Simulation summary

PBEsol run on Ca1 O3 Zn2 (P3m1) finished: formation energy per atom = -1.88 eV atom⁻¹
LDA run on Bi2 Sb4 Se1 Te8 (Cm) (remark: doubtful: it includes the strain energy of another functional's geometry) finished: formation energy per atom = -0.14 eV atom⁻¹